{"formula": "InAsO3", "sg": "R3m", "xc": "MACE-MPA-0 (machine-learned potential)", "elastic stiffness coefficient c44 [GPa]": 15.69, "Voigt-Reuss-Hill Poisson ratio ν_VRH": 0.359, "polycrystalline longitudinal elastic wave velocity vl [km/s]": 4.741, "polycrystalline transverse sound velocity [km/s]": 2.226, "Debye temperature from elastic wave velocities [K]": 295.4}
{"formula": "HfIr7", "sg": "Fm-3m", "xc": "OFR2", "cell volume per atom [Å^3/atom]": 15}
{"formula": "La3SnO", "sg": "Pm-3m", "xc": "SevenNet-0 (machine-learned potential)", "polycrystalline longitudinal elastic wave velocity vl [km/s]": 3.494, "polycrystalline transverse sound velocity [km/s]": 1.427, "Debye temperature from elastic wave velocities [K]": 162.2}
{"formula": "Hf3ZrTi2N6", "sg": "P4/mmm", "xc": "DFT (PBEsol)", "DOS near EF (about ±0.4 eV) [states/eV per atom]": 0.370}